DFT results

Compound	Symmetry	Theory	Result
RbKFe$_{4}$S$_{6}$	Amm2	r²SCAN	formation energy per atom -0.92 eV per atom
Zn3GeTe2F6	C2	r²SCAN	shortest Ge–F distance 1.77 Å; shortest Zn–F distance 2.01 Å; shortest Zn–Te distance 2.58 Å